DFT results

## clean (-111)-oriented slab of monoclinic ZrO<sub>2</sub>, etch step *OH + *OH → *O + H2O(g) (H2O forming from OH and a neighbouring OH; once the site has reacted with 2 HCl), cell area 1.33 nm²
r2SCAN+rVV10 results
remark: not checked against measurements; a better way to the gas may need less; the initial surface may have a lower form
overall activation barrier including product desorption (maximum energy increase from any state to a subsequent one): 2.86 eV